Calculated properties

Q: What does r2SCAN give for Mn3CoAs4 in No. 10?
A: The site-projected magnetic moment of Co is 1.19 μB.

Q: What does r2SCAN give for Ba3Ga2Al4 in No. 12?
A: The single-crystal elastic constant C11 is 65.8 GPa, the single-crystal elastic constant C12 is 17.7 GPa, the single-crystal elastic constant C13 is 20.5 GPa, the single-crystal elastic constant C22 is 84.0 GPa, the single-crystal elastic constant C23 is 22.8 GPa and the single-crystal elastic constant C33 is 75.3 GPa.

Q: What does r2SCAN give for Ta2WFe in No. 123 (remark: metallic, and in good metals electrons carry most of the heat)?
A: The Pugh's ratio B/G is 2.84, the longitudinal speed of sound is 4.55 km/s, the vt is 2.23 km/s, the average sound velocity is 2.50 km/s, the θ_Debye is 297 K and the minimum lattice thermal conductivity is 0.80 W m⁻¹ K⁻¹.

Q: What does r2SCAN give for Na3B6O10Cl in No. 19?
A: The DOS effective mass md* of the conduction band is 0.59 m_e, the effective conduction band density of states (300 K) is 1.1e+19 cm⁻³, the energy difference between the first and second conduction bands is 0.63 eV, the hole eff. mass is 43 m_e, the DOS effective mass m*_DOS (holes) is 24 m_e and the VB effective density of states at 300 K is 2.9e+21 cm⁻³.

Q: What does r2SCAN give for NiRh6Pd in No. 12?
A: The ⟨V_Bader⟩(Ni) is 10.3 Å3, the ⟨V_Bader⟩(Rh) is 14.0 Å3 and the ⟨V_Bader⟩(Pd) is 13.8 Å3.

Q: What does r2SCAN give for NbFe4Pt in No. 216?
A: The volume dependence of the magnetic moment, ∂ln m/∂ln V is 0.88 and the bulk modulus is 199 GPa.

Q: What does r²SCAN+rVV10 give for Ag2HgSnSe4 in Pmn21?
A: The solar absorptivity of the opaque material is 72 %, the fraction of daylight transmitted by a 10-nm-thick film is 58 %, the spectral width of the indefinite-permittivity range is 0.00 eV and the mean imaginary dielectric constant ε₂ due to interband transitions at wavelengths of 800 to 2500 nm is 2.9.

Task: estimate the r2SCAN result for BaPd(SeO3)2 in No. 15.
Answer: DOS effective mass md* of the conduction band 9.7 m_e, effective conduction band density of states (300 K) 7.6e+20 cm⁻³, energy difference between the first and second conduction bands 0.00 eV, hole eff. mass 2.2 m_e, DOS effective mass m*_DOS (holes) 2.2 m_e and VB effective density of states at 300 K 8e+19 cm⁻³

Task: estimate the r2SCAN result for TaVNiIr in No. 47.
Answer: number of 5d electrons per iridium atom in filled states 7.9 and Ir 5d-band center vs. EF (occupied states) -3.68 eV

Q: What does r2SCAN give for Nb2Ni9Ag in No. 123?
A: The resistivity–mean free path product along the worst axis is 58.3 ×10⁻¹⁶ Ω m².

Task: estimate the r2SCAN result for Mg6Au2Al in Immm.
Answer: N(EF) 0.30 per eV per atom

Q: What does r²SCAN+U+rVV10 shifted to the HSE06 gap give for Cs2WBr4F2 in No. 12?
A: The long-wavelength index of refraction is 1.88, the clamped-ion dielectric permittivity ε(∞) is 3.55, the n(589 nm) is 1.95, the long-wavelength Δn is 0.194, the Δn at 589 nm is 0.247 and the photon energy hν at the 1 per micron onset of direct absorption is 2.81 eV.

Q: What does r2SCAN give for Hf3Zr3CoSb2 in No. 189?
A: The N(EF) with SOC is 0.65 per eV per atom.

Task: estimate the r2SCAN result for Ca2ScZn3 in No. 65.
Answer: Ca-3d N(EF) per eV per Ca atom 0.53, Sc-3d N(EF) per eV per Sc atom 0.99 and Zn-3d N(EF) per eV per Zn atom 0.008

Q: What does r²SCAN+rVV10 give for Ca2SnS in No. 166?
A: The unscreened free-electron (Drude) plasma energy is 4.26 eV, the minimum unscreened plasma energy over polarizations is 0.30 eV, the lowest plasmon energy ħω_pl is 1.26 eV, the onset of interband transitions is 1.18 eV, the transparency window width above the plasmon energy is 0.00 eV and the plasmonic FOM (−Re ε/Im ε) at 633 nm is 0.05.

Task: estimate the r2SCAN result for Sc2Pt2Zn3 in No. 12.
Answer: closest Pt–Zn contact distance 2.57 Å and closest Sc–Pt contact distance 2.78 Å

Task: estimate the r2SCAN result for LaNi2AsN in Cmcm.
Answer: number of 4s electrons per arsenic atom in filled states 1.6, As 4s-band center vs. EF (occupied states) -12.14 eV, number of 4p electrons per arsenic atom in filled states 3.7, As 4p-band center vs. EF (occupied states) -4.49 eV, number of 2p electrons per nitrogen atom in filled states 4.0 and N 2p-band center vs. EF (occupied states) -3.21 eV

Task: estimate the r²SCAN+rVV10 result for C15H9N3O2 in P-1.
Answer: DOS effective mass md* of the conduction band 5.2 m_e, effective conduction band density of states (300 K) 3e+20 cm⁻³, energy difference between the first and second conduction bands 0.09 eV, hole eff. mass 5.8 m_e, DOS effective mass m*_DOS (holes) 7.6 m_e and VB effective density of states at 300 K 5.2e+20 cm⁻³

Q: What does r²SCAN+rVV10 give for Ca2RhIn in No. 8 (remark: metallic, and in good metals electrons carry most of the heat)?
A: The Pugh's ratio B/G is 2.41, the longitudinal speed of sound is 3.01 km/s, the vt is 1.55 km/s, the average sound velocity is 1.74 km/s, the θ_Debye is 174 K and the minimum lattice thermal conductivity is 0.38 W m⁻¹ K⁻¹.

Q: What does r2SCAN give for NiPt2Cu in No. 123?
A: The Ni-3d N(EF) per eV per Ni atom is 1.05, the Pt-5d N(EF) per eV per Pt atom is 0.47 and the Cu-3d N(EF) per eV per Cu atom is 0.27.

Task: estimate the r²SCAN+rVV10 result for K(H2SeO3)(HSeO3) in No. 14.
Answer: number of 3p electrons per potassium atom in filled states 6.0, centre of gravity of the occupied K 3p states with respect to the top of the valence band -10.85 eV, number of 1s electrons per hydrogen atom in filled states 0.4, centre of gravity of the occupied H 1s states with respect to the top of the valence band -6.66 eV, number of 4p electrons per selenium atom in filled states 2.2 and centre of gravity of the occupied Se 4p states with respect to the top of the valence band -4.56 eV

Task: estimate the r²SCAN+rVV10 result for RbAuGeS3 in C2/m.
Answer: E_hull 7 meV per atom, cohesion energy 3.69 eV atom⁻¹, mass per unit volume 4.56 g/cm3 and DFT+SOC formation energy -0.693 eV atom⁻¹

Q: What does r²SCAN+rVV10 shifted to the HSE06 gap give for C12H8FN2O2V in No. 2?
A: The long-wavelength index of refraction is 1.99, the clamped-ion dielectric permittivity ε(∞) is 3.96, the n(589 nm) is 2.09, the long-wavelength Δn is 0.490, the Δn at 589 nm is 0.591 and the Abbe's number is 12.

Q: What does r²SCAN+U give for Ba2SnVO6 in No. 139?
A: The size of the spin moment per vanadium atom with spin-orbit interaction included is 0.80 μB.

Task: estimate the r2SCAN result for Mn2NiPt5 in No. 55.
Answer: atomic volume 14.4 Å³/atom

Q: What does r²SCAN+U shifted to the HSE06 gap give for SrMo2(PO4)3 in No. 2?
A: The index of refraction at 589 nm along a principal axis tilted 48° from b is 1.76, the index of refraction at 17° to the a-axis for a wavelength of 589 nm is 1.80 and the refractive index n for 589 nm light polarised at 20° to the c axis is 1.88.

Q: What does r2SCAN give for BaSrSn in F-43m?
A: The Eg (r2SCAN, no SOC) is 0.52 eV.

Task: estimate the r2SCAN result for NpIrAl4Si2 in No. 123.
Answer: heat of formation -0.62 eV atom⁻¹

Q: What does r²SCAN+U give for MgCrSi2O6 in No. 14?
A: The ⟨V_Bader⟩(Mg) is 5.0 Å3, the ⟨V_Bader⟩(Cr) is 10.1 Å3, the ⟨V_Bader⟩(Si) is 2.8 Å3 and the ⟨V_Bader⟩(O) is 14.9 Å3.

Task: estimate the r2SCAN result for CaNiCu11 in C2/m.
Answer: number of 3d electrons per nickel atom in filled states 9.0, Ni 3d-band center vs. EF (occupied states) -1.56 eV, number of 3d electrons per copper atom in filled states 9.8 and Cu 3d-band center vs. EF (occupied states) -3.01 eV

Task: estimate the r2SCAN result for Gd2OsIrP2O2 in P-4m2.
Answer: size of the spin moment per gadolinium atom with spin-orbit interaction included 6.82 μB

Q: What does HSE06 give for NbFe4Rh in No. 216?
A: The calculated E_gap is 0.00 eV.